Calculated properties

Task: estimate the r2SCAN+rVV10 result for Mg3Rh2Sb4 (P3m1).
Answer: V/N 21.9 Å³/atom

Q: What does r²SCAN give for Na2Zn2O3 (P41212)?
A: The compression modulus is 75 GPa.

Q: What does the learned potential PET-MAD, at its own relaxed structure and not DFT's give for TaGa2Ge2 (Pmma)?
A: The volume V after geometry optimisation with a machine-learned force field is 18.39 Å³/atom, the MLIP formation energy (MLIP-relaxed structures) is -0.028 eV atom⁻¹ and the ΔE_MLIP vs. competing phases (all phases MLIP-relaxed) is 152 meV per atom.

Q: What does r²SCAN give for Zr2Mn5Sn3 (I4/mmm) (remark: the magnetic order is undecided)?
A: The net spin moment is 0.18 μB/atom.

Q: What does r²SCAN give for Cu5In3 (Pmm2)?
A: The theoretical density is 8.82 g cm⁻³, the E_hull (compound itself excluded from the hull) is 77 meV per atom, the energy of cohesion is 3.30 eV atom⁻¹ and the DOS at the Fermi level is 0.26 per eV per atom.

Task: estimate the r2SCAN+U result for Cs3Cu5Mg3F24 (Cm).
Answer: theoretical density 3.96 g cm⁻³ and E_hull (compound itself excluded from the hull) -4 meV per atom

Q: What does r2SCANh give for Ca2Ga2O5 (Ima2)?
A: The computed smallest direct gap is 3.91 eV, the theoretical density is 4.61 g cm⁻³ and the E_hull (compound itself excluded from the hull) is 7 meV per atom.

Q: What does r²SCAN give for MnCoGe2 (P6/mmm)?
A: The theoretical density is 7.53 g cm⁻³, the E_hull (compound itself excluded from the hull) is 117 meV per atom, the energy of cohesion is 3.99 eV atom⁻¹ and the DOS at the Fermi level is 0.35 per eV per atom.

Task: estimate the r²SCAN result for the (211) surface of Ba4TiAs4 (P-43n) (remark: may be polar).
Answer: surface energy γ 0.77 J m⁻²

Task: estimate the HSE06 result for PdTiO3 (Cmmm).
Answer: V/N 11.2 Å³/atom

Task: estimate the r²SCAN result for Cs2Au2HgBi2 (C2/m).
Answer: net spin moment 0.00 μB/atom

Q: What does r²SCAN give for CuMn2Cr2VS8 (Imm2)?
A: The maximum local moment m_max is 3.82 Bohr magnetons, the net magnetization is 0.74 T, the modulus of the electron spin polarization P(EF) is 100 % and the E(lowest non-FM order) − E(FM) is 24 meV per magnetic atom.

Q: What does r²SCAN give for CsInO2 (Pbca)?
A: The modulus of rigidity (G) is 18 GPa and the tensile modulus is 49 GPa.

Q: What does r²SCAN give for GeV2O4 (Fd-3m)?
A: The maximum local moment m_max is 2.07 Bohr magnetons, the net magnetization is 0.00 T and the E(lowest non-FM order) − E(FM) is -339 meV per magnetic atom.

Q: What does r²SCAN give for Co6Pd3C (P63/mmc)?
A: The formation energy is 0.40 eV atom⁻¹.

Task: estimate the r²SCAN result for the (103) surface of Hf2TiN (Immm).
Answer: surface energy γ 1.92 J m⁻²

Task: estimate the PBEsol+DMFT at 600 K, paramagnetic result for SrTiSi4N7 (P63mc) (double counting: following, bands: pbesol, kelvin: 600).
Answer: Eg (DMFT, paramagnetic) 0.9 eV, largest long-lived local moment of the paramagnet along a single axis from dynamical mean-field theory 1.00 Bohr magnetons and largest single-axis instantaneous local moment from dynamical mean-field theory 1.38 Bohr magnetons

Task: estimate the r²SCAN result for Sc2Ag3Ge3 (Amm2).
Answer: formation energy -0.35 eV atom⁻¹

Task: estimate the r2SCAN+U result for CuFeSc2O6 (Cm).
Answer: V/N 11.1 Å³/atom

Task: estimate the r2SCAN+rVV10 result for TaCo2As3 (Pn-3m).
Answer: maximum local moment m_max 0.79 Bohr magnetons, net magnetization 0.00 T, modulus of the electron spin polarization P(EF) 0.00 % and E(lowest non-FM order) − E(FM) -11 meV per magnetic atom

Task: estimate the r2SCAN+U result for K4Na2Co2O5 (P42/mnm).
Answer: theoretical density 2.81 g cm⁻³ and E_hull (compound itself excluded from the hull) 56 meV per atom

Task: estimate the r²SCAN result for Mg4Hf3VN8 (R-3m) (remark: the magnetic order is undecided).
Answer: maximum local moment m_max 0.86 Bohr magnetons, net magnetization 0.07 T, modulus of the electron spin polarization P(EF) 100 % and E(lowest non-FM order) − E(FM) 3 meV per magnetic atom

Q: What does r2SCAN+rVV10 give for Sc2S5 (P-1)?
A: The formation energy is -1.50 eV atom⁻¹.

Task: estimate the r2SCAN+rVV10 result for PbAuInO5 (P212121).
Answer: net spin moment 0.00 μB/atom